r2SCAN meta-GGA predicts that Ga₄As₃Bi (C2, no. 5) has a lattice parameter along the a axis of 8.272 angstrom, a b-axis length of 11.73 angstrom and a c-axis lattice parameter of 4.116 angstrom.
HSE06 hybrid DFT predicts that BaSr2Ga2Si2 (Immm) has a calculated band gap Eg of 0.0 eV.